[DFT-LDA] Cd2Hg2ZnS5 (I-4m2), (100) surface, 4.0 Å film: surface energy per unit area = 0.49 J/m2
[r2SCAN meta-GGA] rhombohedral Sr₂P(112̄0) slab (R3̄m), 11.1 Å film: surface energy per unit area = 0.62 J/m2